layered hexagonal phase of ZnO with a magnesium cation fraction of 33.3%, constrained to stay flat, clamped to the wurtzite phase's (0001) plane at +3% biaxial strain, one quasi-random Zn32Mg16O48 cell | r²SCAN+rVV10 | cell volume normalized per cation site 21.64 Å^3 | c/a axial ratio 1.346 | σ∥ (mean in-plane stress, tensile positive) -9.4 GPa
CuAl (C2/m), substitutional Ni on the Al site, the 4i Al site whose nearest neighbor is Cu at 2.50 Å, cell with β = 125° | LAK + defect scattering theory (remark: not checked against measurements) | isotropic average of the dilute-limit defect resistivity per at.% 8.57 μΩ cm per at.%
methylated amorphous SiO2 as a model for SiOCH, with 2.8 Si–CH3 nm⁻² and 1.4 OH nm⁻², reaction O-H* + Ru(PhEt)(Et-chd) → O-Ru(PhEt)(Et-chd·H)* (Ru(PhEt)(Et-chd) = (1-ethyl-1,4-cyclohexadiene)(ethylbenzene)ruthenium) at a full inhibitor layer of butylphosphonic acid (bound by BuPO3H2 + OH* → PC4H10O3* + H2O; 0.7 per nm²), 1.45 nm² cell, gas at 10 Pa | transition-state theory on HSE06-D3(BJ)//r²SCAN+rVV10 (remark: not checked against measurements; one patch of a glass that a learned potential made; the product can fall back, so it assumes a further step that takes 1 s; the slab may have a lower form; with estimated vibrations) | log10 of the net turnover frequency in s⁻¹ at 150 °C, neglecting competing reactions -19.3 | log10 of the net turnover frequency in s⁻¹ at 250 °C, neglecting competing reactions -18.7 | log10 of the net turnover frequency in s⁻¹ at 350 °C, neglecting competing reactions -18.3
alpha-aluminium oxide, Ag interstitial | r²SCAN (remark: the guest may have taken a host atom's site) | net atomic charge of Ag from Bader analysis, defect charge state +4 1.41 e | net atomic charge of Ag from Bader analysis, defect charge state +3 1.26 e | net atomic charge of Ag from Bader analysis, defect charge state +2 1.01 e | net atomic charge of Ag from Bader analysis, defect charge state +1 0.62 e
a-In-Ga-O (cation ratio In:Ga = 3:1), Ga atom (bonded to 4 O; 2.46 Å from the defect) at interstitial H (charge -1; as a hydroxyl; nearest metals Ga at 2.5 Å, Ga at 2.5 Å, In at 2.5 Å, In at 2.6 Å and In at 2.7 Å) | r²SCAN (remark: not checked against measurements; a learned potential made the glass; metals trap two of the electrons, and in HSE06 such forms are almost never as stable as charge +1; without the cell's charged background, about 0.2 eV higher per unit of positive charge; with the core hole its sign may differ) | initial-state ΔBE(Ga 1s) vs. the Ga mean in the defect-free film 0.16 eV | defect-induced initial-state shift in the Ga 1s binding energy of the same atom -0.07 eV
clean Ru(0001) surface, dichlorobis(cyclopentadienyl)hafnium adsorbed on a full inhibitor layer of acetylacetone (enol) (bound by Hacac → C5H7O2* + ½ H2; 2.5 per nm²), less one molecule per cell,, 1.57 nm² cell | optB88-vdW//r²SCAN+rVV10 (remark: not checked against measurements) | energy of molecular adsorption, with negative values meaning bound -1.13 eV
trimethylsilyl chloride on clean Ti(0001), coverage 0.84 per nm², intact | vdW-DF2 (remark: at best metastable, as a reacted form is lower in r2SCAN+rVV10) | d_min(Cl_ads-Ti_surf) 2.77 Å
gas-phase reaction HfCp2Cl2 + Si(OH)(NH2)3 → Hf(OSi(NH2)3)CpCl2 + CpH, second reactant: a molecular model of a silanol on nitride; surface modeled: silicon nitride | PBE0-D3(BJ)//ωB97X-D3(BJ) (remark: not checked against measurements) | 298 K reaction enthalpy -17.5 kJ mol⁻¹
an isolated pair of neutral Sr and Ba atoms, lowest electronic state found, relative to the separate atoms | scalar-relativistic MP2 (remark: not checked against measurements) | pair potential V(r) at r = 3.25 Å 1.417 eV | pair potential V(r) at r = 3.5 Å 0.796 eV
Mo in place of one Ta atom 4.0 Å below the Al-terminated Al3Ta(110) surface | rev-vdW-DF2 (remark: this method missed its lab check on pure metals) | ΔE_sub (Mo from Mo(s), Ta to Ta(s)) 0.00 eV
zincblende SiGe, H interstitial adjacent to substitutional P on the Si site, an ordered alloy, charge 0, C3v symmetry, local vibrational mode: the 2nd highest of 2, a bend or wag of H across its bond to P, 2-fold degenerate | r²SCAN (remark: may depend on the cell's size and k-points) | ν_harm 897 cm^-1 | wavenumber ν̃ in the harmonic approximation from the smaller displacement set of the XC functional comparison 899 cm^-1 | ω_harm (defect H → D) 642 cm^-1
amorphous InGaZnO_x (In/Ga/Zn molar ratio 5/1/6), O atom (bonded to 1 In and 3 Zn; 3.05 Å from the defect) at interstitial H (charge +1; as a hydroxyl; nearest metals Zn at 2.5 Å, Zn at 2.6 Å, In at 2.7 Å, In at 3.0 Å and Zn at 3.3 Å) | r²SCAN (remark: not checked against measurements; a learned potential made the glass; without the cell's charged background, about 0.2 eV higher per unit of positive charge; with the core hole its sign may differ) | initial-state ΔBE(O 1s) vs. the O mean in the defect-free film 0.06 eV | defect-induced initial-state shift in the O 1s binding energy of the same atom 0.08 eV